When Ni3Si4 (R-3m) is calculated with r2SCAN, the formation energy of the most stable exchange antisite pair is 1.62 eV.
When Sr3AlSb3 (Cmce) (elements: metals) is calculated with LDA (remark: another defect is cheaper), the formation energy of the most stable exchange antisite pair is 2.79 eV.